{"compound": "4H-SiC (space group P6₃mc) in which Zn replaces 2.78% of the C atoms (1.3×10²¹ cm⁻³)", "system": "ordered array of neutral impurities on hexagonal (h) sites, 4 nearest-neighbor Si, pure host's r2SCAN lattice, local symmetry 3m, spin-orbit coupling neglected", "method": "LAK on r²SCAN geometries", "remark": "not checked against measurements; another form is close in energy, and other methods may prefer it", "calculated mean energy of the lowest minority-spin Zn p level in the gap (above the valence band edge) [eV]": 1.50, "calculated bottom of the lowest minority-spin Zn p level in the gap (above the valence band edge) [eV]": 1.38, "calculated top of the lowest minority-spin Zn p level in the gap (above the valence band edge) [eV]": 1.54, "filling of the lowest minority-spin Zn p level in the gap [%]": 100, "share on Zn of the lowest minority-spin Zn p level in the gap [%]": 29}